Computed values

Task: estimate the r2SCAN with a full core hole result for an O atom (neighbours In at 2.14 Å (which has 5 O), In at 2.16 Å (5 O), In at 2.18 Å (5 O), Zn at 2.29 Å (4 O)) in amorphous InGaZnO4 of low density (4.75 g/cm³) (defect-free, quenched sample 3, rearranged to a lower form, 1 eV broadening, energy scale calibrated to ZnO's measured peak) (remark: not checked against measurements; a learned potential made the glass).
Answer: peak cross-section of the O K-edge absorption (1st of 3 peaks) 1.06 Mb, peak cross-section of the O K-edge absorption (2nd of 3 peaks) 0.71 Mb and peak cross-section of the O K-edge absorption (3rd of 3 peaks) 0.40 Mb